Computed values

r²SCAN on HSE06 geometries predicts that a complex of an Y substitutional on Hf and a La substitutional on Zr in hafnium zirconate (Pc) (polar orthorhombic phase, Hf and Zr in alternate (001) planes, charge -1, spin 1/2, about C1 symmetry, nucleus: Zr with 7 O at 2.03 to 2.31 Å, 2.13 Å from the atom with the most spin) (remark: this charge is never the stable one; the isotropic part is numerically unsure by about 3 MHz; the isotropic part lacks core polarization; in a test radical the isotropic part was over 25% off the all-electron value) has an isotropic ⁹¹Zr HFCC of 12.3 MHz. r²SCAN on HSE06 geometries predicts that a complex of a Hf substitutional on Zr and a Cl substitutional on O in baddeleyite (zirconium(IV) oxide) (charge 0, spin 1/2, on the O site with 3 Zr at a mean 2.09 Å, about C1 symmetry, nucleus: Zr with 7 O at 2.03 to 2.32 Å, 4.02 Å from the atom with the most spin) (remark: hardly checked against measurements for such a metal; much of the isotropic part may be the PAW potential's error; the isotropic part is numerically unsure by about 3 MHz; the orbital term is left out, and may be large; the isotropic part lacks core polarization; in a test radical the isotropic part was over 25% off the all-electron value) has an isotropic ⁹¹Zr HFCC of 5.37 MHz.